First-principles data

| Formula | Symmetry | Case | Functional | Result |
|---|---|---|---|---|
| FePtNi2 | Pmma | +1.5% biaxial strain in the (100) plane | GGA-PBEsol | distance from platinum to the furthest atom in its first coordination sphere 2.635 angstrom; out-of-plane strain normal to (100) -1.042 % |
| Ti3AlN4 | R-3m | - | r²SCAN | atomic volume 9.2 A^3/atom |